1. amorphous InGaZnO4 (a-InGaZnO4), O atom (bonded to 2 Ga and 2 Zn at 1.89 to 2.29 Å), melt-quench model no. 5, without defects: r2SCAN with semicore states (remark: such values missed their lab check; a learned potential made the glass) NQCC C_Q for ¹⁷O -1.65 MHz